First-principles data

amorphous As30Si24Te26Se20; r²SCAN with HSE06's shift (remark: a learned potential made the glass); n at 1550 nm 2.959
amorphous Sb36Ge14Te50; r²SCAN with HSE06's shift (remark: a learned potential made the glass); n at 1550 nm 5.071
amorphous Ge8Se92; r²SCAN with HSE06's shift (remark: a learned potential made the glass); n at 1550 nm 2.578
amorphous Ge17In12Ag5Te66; r²SCAN with HSE06's shift (remark: a learned potential made the glass); n at 1550 nm 4.572
amorphous Ge19S63Se18; r²SCAN with HSE06's shift (remark: a learned potential made the glass); n at 1550 nm 2.180
amorphous Sb19Ge18Te63; r²SCAN with HSE06's shift (remark: a learned potential made the glass); n at 1550 nm 4.773
amorphous Ga18Ge14As5Te63; r²SCAN with HSE06's shift (remark: a learned potential made the glass); n at 1550 nm 4.082
amorphous As12Se58Te30; r²SCAN with HSE06's shift (remark: a learned potential made the glass); n at 1550 nm 3.489